MgHfN2 (R-3m)
functional: RPA@r2SCAN
formation energy: -1.60 eV/atom

Ba2Mg2Bi2O (P63/mmc)
functional: TASK
hole mass (harmonic mean over directions): 0.255 m_e